Computed values

crystal, space group, system, method, remark, result, measured
CuI, P-3m1, "sheet, 2 layers", DFT (LDA), -, CBM depth below vacuum 3.3 eV, CuI (F-43m): electron affinity = 3 eV
YRh2PtB, P2/m, -, HISS, -, DOS within ~0.4 eV of EF 0.050 states/eV per atom, -
Ru6Al5P, Immm, "neutral ruthenium monovacancy (VRu) (next to 7 Al, 1 P and 6 Ru), simulation box of 24 atoms", DFT-HSE06, -, DOS within ~0.4 eV of EF 0.259 states/eV per atom, -
La2Sn5, P2/m, -, DFT-PBEsol, -, DOS within ~0.4 eV of EF 0.492 states/eV per atom, -
Ta2V2Cr7WMo4, I-42m, -, DFT-PBEsol, -, mean atomic volume 14 Å³ per atom, -
SnSi3C, Imm2, -, r²SCAN-L, doubtful: it includes the strain energy of another functional's geometry, formation energy per atom 0.4 eV per atom, -
ScZr4Cu, P4/mmm, -, PET-OMat-S (machine-learned potential), -, mean atomic volume 21 Å³ per atom, -
MgCdZnTe3, Imm2, "(010) surface, 11.2 Å film", DFT-PBEsol, -, CBM depth below vacuum 3.7 eV, -
Nb3S4, P63/m, -, DFT-r2SCAN, -, DOS within ~0.4 eV of EF 0.418 states/eV per atom, -
In4Al2N5As, Cm, "neutral aluminum monovacancy (VAl) (4-fold site), simulation box of 36 atoms", DFT-HSE06, -, DOS within ~0.4 eV of EF 0.111 states/eV per atom, -
Ti10NiSnSb4, C2, -, DFT-PBEsol, -, DOS within ~0.4 eV of EF 1.043 states/eV per atom, -
CaY3Pt8, P3m1, "copper-for-platinum substitution (CuPt) (site 2 of 4), 1 of 24 replaced", r²SCAN+rVV10, -, DOS within ~0.4 eV of EF 0.560 states/eV per atom, -
(11-20)-oriented CdO surface, P63/mmc, film thickness 9.6 Å, r²SCAN+D4+SOC, doubtful: it includes the strain energy of another functional's geometry, surface formation energy 1.1 J m⁻², "CdO (Fm-3m): mean surface energy = 0.5 J/m² (rough surface enthalpy from heat of dissolution of powder, heat of solution calorimetry)"
InGa6P4Sb3, Cm, -, DFT-PBEsol, -, mean atomic volume 24 Å³ per atom, -
Fe5RhPt2, I4/mmm, "Ni substituting for Rh, 1 in 4", BEEF-vdW, -, DOS within ~0.4 eV of EF 1.040 states/eV per atom; electron spin polarization in an energy window around EF -32.58 %; net spin magnetisation per cell 59.22 μ_B; max. atomic spin moment ms 2.756 μ_B, -
Cd4HgS4Se, P1, -, DFT-HSE06, -, calculated largest Eg near the Fermi energy 1.471 eV; calculated highest occupied to lowest unoccupied eigenvalue gap 1.471 eV, -